BiCa₆ClF₁₀S₂ (No. 107); r2SCAN+rVV10; theoretical density: 3.85 g/cm^3; E_hull (compound itself excluded from the hull): 15 meV/atom; atomization energy per atom: 5.20 eV atom⁻¹